DFT results

[PBEsol] Ti3Rh2Pd (#123): magnetic moment = 0.04 Bohr magnetons per atom
[PBEsol] IrPt2Sn (#123): enthalpy of formation = -0.23 eV atom⁻¹
[r2SCAN] Y4SnN2S (P-6m2): phonon contribution to the basal-plane electrical resistivity at 300 K = 24.89 micro-ohm cm, phonon-limited electrical resistivity ρc at 300 K = 364.7 micro-ohm cm, total EPC strength λ = 0.347, electron mean free path at 300 K = 6.516 nm
[r2SCAN] MgTa2Sn (#123): enthalpy of formation = 0.11 eV atom⁻¹
[HSE06] LaSbO4 (I41/a): theoretical bandgap energy = 4.59 eV
[r2SCAN] B2NP (#122), at 1.5 GPa: unit cell dimension a = 4.107 Å, lattice constant c = 8.106 Å, ρ = 3.236 g cm⁻³, mean NN distance = 1.711 Å, minimum distance from B to its nearest neighbors = 1.640 Å, longest B–X distance (X = first-shell neighbor) = 1.640 Å
[r2SCAN] TiTaCN (#166): atomic volume = 10.4 Å³/atom
[PET-MAD-S 1.6 (machine-learned potential)] Ir5ZnAl4 (P4/mmm): Hill shear modulus = 124.8 GPa, Young's modulus (Voigt–Reuss–Hill average) = 313.1 GPa, single-crystal elastic constant C11 = 368.0 GPa, single-crystal elastic constant C12 = 136.6 GPa, single-crystal elastic constant C13 = 132.7 GPa, single-crystal elastic constant C33 = 366.6 GPa
[MS1] ordered SbSe1.5S0.5 (#8): conduction-band effective mass = 0.27 mₑ
[r2SCAN] Sc5Nb2O12 (#12), -1% biaxial strain in the (100) plane: longest Sc–X distance (X = first-shell neighbor) = 2.394 Å, lattice strain perpendicular to the (100) planes = 0.933 %
[WC] ordered CdGe0.5Si0.5As2 (#82) (remark: doubtful: the gap is so narrow that the bands may be crossed or inverted): theoretical minimum direct energy gap = 0.097 eV
[r²SCAN+D3(BJ)] HfSnSe4 (#164), 2 + 2 superlattice (remark: doubtful): κph ∥ c at 300 K = 0.816 W/mK